Simulation summary

According to r2SCAN+SOC, an orthorhombic PtAu(1 0 0) slab (Cmmm) (8.3 Å film) has a surface energy of 1.95 J/m2.
At the PBEsol level, monoclinic RbNaZnS2 (C2/c) shows a hole mass (harmonic mean over directions) of 0.881 m_e.
According to LDA, a Ta atom occupying a Zr lattice site (Ta_Zr) (17-fold site) in hexagonal Zr5CoSb3 (P6_3/mcm) (1 in 20) has a density of states within about 0.4 eV of the Fermi level of 0.713 states/eV per atom.
At the r2SCAN+D3(BJ)-ATM level, neutral antisite Ga on the P sublattice (Ga_P) (site 2 of 2) in monoclinic Ga4NP2As (Pm) (32-atom cell, from the pure elements) shows a defect formation energy of 2.55 eV.
According to PBEsol, a vanadium atom occupying an In lattice site in D022 Pd3In (1 in 8) has a density of states within about 0.4 eV of the Fermi level of 0.630 states/eV per atom, a spin polarisation near the Fermi level of 7.81 % and a largest spin moment on one atom of 0.929 μB.
At the r2SCAN level, S substituting for O in La4O (R-3m) (1 in 7) shows a density of states within about 0.4 eV of the Fermi level of 1.083 states/eV per atom.
At the AM05 level, an orthorhombic ZnVO3(0 0 1) slab (Pnma) (5.0 Å film) (remark: doubtful: it includes the strain energy of another functional's geometry) shows a surface energy of 1.22 J/m2.
According to HSE06, a neutral Na vacancy (site 1 of 2) in C14 Laves phase Na2Ba (P63/mmc) (36-atom cell) has a density of states within about 0.4 eV of the Fermi level of 0.736 states/eV per atom.
According to PBEsol, a neutral Ir vacancy in IrCo5Al2 (Amm2) (32-atom cell) has a density of states within about 0.4 eV of the Fermi level of 1.272 states/eV per atom, a spin polarisation near the Fermi level of -58.82 %, a net spin moment of the cell of 27.21 μB and a largest spin moment on one atom of 1.466 μB.
According to PBEsol, a Sb atom occupying a Te lattice site (Sb_Te) in tetragonal Li2MgGeTe4 (I-4) (1 in 16) has a substitution energy of 1.66 eV.
According to r2SCAN+rVV10, an orthorhombic Ga3As2Sb(1 1 0) slab (Cmc2_1) (12.1 Å film) has a surface energy of 0.67 J/m2.
At the r2SCAN level, a neutral Al-site vacancy (V_Al) in tetragonal Ta2MoAlN2 (P4/nmm) (48-atom cell) shows a largest shift of a host atom of 0.261 Å.